Calculated properties

At the MACE-MPA-0 (machine-learned potential) level, CdAl7 intermetallic (Fm-3m) shows a lowest optical phonon at the zone centre (negative if imaginary) of 69.37 cm⁻¹.
At the PET-OMat-S+D3(BJ) (machine-learned potential) level, C10H4Cl2N4Te4 (P2_1/c) (remark: doubtful: it relaxed to a cell whose proportions differ from the given one's by over 8%) shows a lowest optical phonon at the zone centre (negative if imaginary) of 11.69 cm⁻¹.
At the DFT-PBEsol level, MgZn2Bi2 intermetallic (P-3m1) shows a lowest optical phonon at the zone centre (negative if imaginary) of 32.87 cm⁻¹.
At the r2SCAN+D3(BJ)-ATM level, 4H-GeC (-4.5% uniaxial strain along [0001], other dimensions held) shows a lowest optical phonon at the zone centre (negative if imaginary) of 122.5 cm⁻¹, a mean electronic relative permittivity of 7.327, a long-wavelength refractive index (mean over directions) of 2.707 and a birefringence (extraordinary less ordinary index) of -0.059.
At the AM05 level, V2C (vanadium carbide) (P-3m1) (on the lattice of Ta2C) shows a lowest optical phonon at the zone centre (negative if imaginary) of 166.9 cm⁻¹.
According to PET-OMat-S (machine-learned potential), tetragonal CsO2 (I4/mmm) (+2.4% biaxial strain in the (001) plane, other dimensions held) has a lowest optical phonon at the zone centre (negative if imaginary) of 78.10 cm⁻¹.
According to DFT-PBEsol, TaMoCo intermetallic (I4mm) has a lowest optical phonon at the zone centre (negative if imaginary) of 137.3 cm⁻¹.
At the SevenNet-0 (machine-learned potential) level, BaLi4Y4 intermetallic (I4/mmm) shows a lowest optical phonon at the zone centre (negative if imaginary) of -56.29 cm⁻¹.
According to DFT-PBEsol, KMn2Br7 (potassium manganese bromide) (Cmmm) (remark: not the ground state) has a lowest optical phonon at the zone centre (negative if imaginary) of -57.37 cm⁻¹.
According to MACE-MPA-0 (machine-learned potential), Mn5Ge (manganese germanide) (R32) (remark: not the ground state) has a lowest optical phonon at the zone centre (negative if imaginary) of 76.76 cm⁻¹.
At the MACE-MPA-0 (machine-learned potential) level, BiSr5PO2 (Cm) shows a lowest optical phonon at the zone centre (negative if imaginary) of 51.95 cm⁻¹.
At the DFT-PBEsol level, Li2UO4 (lithium uranium oxide) (I4/mmm) shows a lowest optical phonon at the zone centre (negative if imaginary) of -223.9 cm⁻¹, a mean electronic relative permittivity of 4.151, a long-wavelength refractive index (mean over directions) of 2.037 and a birefringence (extraordinary less ordinary index) of -0.293.
According to SevenNet-0 (machine-learned potential), CuTl5O2Te (P4/mmm) has a lowest optical phonon at the zone centre (negative if imaginary) of -139.1 cm⁻¹.
At the SevenNet-0 (machine-learned potential) level, LaRu12B6 (lanthanum ruthenium boride) (R-3m) shows a lowest optical phonon at the zone centre (negative if imaginary) of -34.33 cm⁻¹.
At the SevenNet-0 (machine-learned potential) level, Al2Ga4PSb5 (P3m1) shows a lowest optical phonon at the zone centre (negative if imaginary) of 26.42 cm⁻¹.
According to DFT-PBEsol, LuCoGe3 (I4mm) has a lowest optical phonon at the zone centre (negative if imaginary) of 77.84 cm⁻¹.
At the SevenNet-0 (machine-learned potential) level, cubic YKRb2F6 shows a lowest optical phonon at the zone centre (negative if imaginary) of -90.45 cm⁻¹.
According to MACE-MPA-0 (machine-learned potential), Mg2Ta2O7 (magnesium tantalum oxide) (Fd-3m) has a lowest optical phonon at the zone centre (negative if imaginary) of -119.5 cm⁻¹.
According to DFT-r2SCAN, LaAuPb (P63mc) (+1.5% shear strain between [1-100] and [0001]) has a lowest optical phonon at the zone centre (negative if imaginary) of 52.22 cm⁻¹.
At the PET-MAD-S 1.6 (machine-learned potential) level, CdPb5Se3S3 (P4/mmm) shows a lowest optical phonon at the zone centre (negative if imaginary) of -28.97 cm⁻¹.
At the HSE06+D3 level, HgF (mercury fluoride) (I4/mmm) (at 1 GPa) shows a lowest optical phonon at the zone centre (negative if imaginary) of 38.81 cm⁻¹.
At the MACE-MPA-0 (machine-learned potential) level, V7Cu intermetallic (I4/mmm) shows a lowest optical phonon at the zone centre (negative if imaginary) of 120.7 cm⁻¹.
According to MACE-MPA-0 (machine-learned potential), BaSr2MgBi2O (I4mm) has a lowest optical phonon at the zone centre (negative if imaginary) of -87.92 cm⁻¹.
According to rVV10, C6H10O3 (P3_2) (at 8 GPa) has a lowest optical phonon at the zone centre (negative if imaginary) of 61.17 cm⁻¹.
According to PET-OMat-S (machine-learned potential), Ni4Ru3FeTa4Mg4 (P-43m) has a lowest optical phonon at the zone centre (negative if imaginary) of 97.48 cm⁻¹.
At the PET-OMat-S (machine-learned potential) level, Co10FeCu intermetallic (Cm) shows a lowest optical phonon at the zone centre (negative if imaginary) of 113.7 cm⁻¹.
According to MACE-MPA-0 (machine-learned potential), EuCo4As3 (P4/mmm) has a lowest optical phonon at the zone centre (negative if imaginary) of 69.61 cm⁻¹.
According to DFT-HSE06, NbTiN (P4/nmm) has a lowest optical phonon at the zone centre (negative if imaginary) of 129.7 cm⁻¹.
At the PET-OMAD-S (machine-learned potential) level, Bi5SiS4 (I4/m) shows a lowest optical phonon at the zone centre (negative if imaginary) of -34.29 cm⁻¹.
According to MACE-MPA-0 (machine-learned potential), ZnNiPd6 (P4/mmm) has a lowest optical phonon at the zone centre (negative if imaginary) of 89.30 cm⁻¹.
At the SOGGA level, CaCuBi intermetallic (F-43m) shows a lowest optical phonon at the zone centre (negative if imaginary) of 130.9 cm⁻¹.
At the PET-OMat-S (machine-learned potential) level, AlIrNiGa intermetallic (F-43m) shows a lowest optical phonon at the zone centre (negative if imaginary) of 128.2 cm⁻¹.